DFT results

In5P2Sb3 (space group Cm) was studied in LDA, where its computed HOMO-LUMO gap equals 0.000 eV.
Within HSE, arsenic substituting for tellurium (As_Te) (next to 6 Sn) in monoclinic Sn₄Ge₂S₃Te₃ (space group Pm, No. 6) (1 out of 6) is found to have a computed HOMO-LUMO gap of 0.000 eV.
Within HSE, phosphorus substituting for sulfur (P_S) (site 3 of 3) in orthorhombic HgBa₂S₃ (space group Pnma, No. 62) (x_P = 8.33%) is found to have a computed HOMO-LUMO gap of 0.100 eV, a M_tot per cell of 1 μ_B and a largest local spin magnetic moment μ_spin of 0.367 μ_B.
A neutral O vacancy (5-fold site) in Mg6MnO8 (space group Fm-3m) (30-atom cell) was studied in TASK, where its computed HOMO-LUMO gap equals 0.391 eV.